First-principles data

r2SCAN meta-GGA gives Ti3Co4Ge2Si2 in Immm a 4p orbital population per Ge atom (occupied states) of 3.2, an EF-referenced center of mass of the occupied Ge 4p partial DOS of -3.59 eV, a 3p orbital population per Si atom (occupied states) of 3.1 and an EF-referenced center of mass of the occupied Si 3p partial DOS of -4.08 eV. r²SCAN+rVV10 gives Ir1 La4 P1 S2 in P2/m a N(EF) of 0.75 per eV per atom. r2SCAN meta-GGA predicts that Sr2RhAg intermetallic in P2_1/m has a N_4d(EF) of Sr in states/(eV·Sr atom) of 0.23, a N_4d(EF) of Rh in states/(eV·Rh atom) of 0.40 and a N_4d(EF) of Ag in states/(eV·Ag atom) of 0.027. r²SCAN+rVV10 predicts that LaYI5 in P21/m has a max. atomic-sphere spin moment ms of 0.20 μ_B.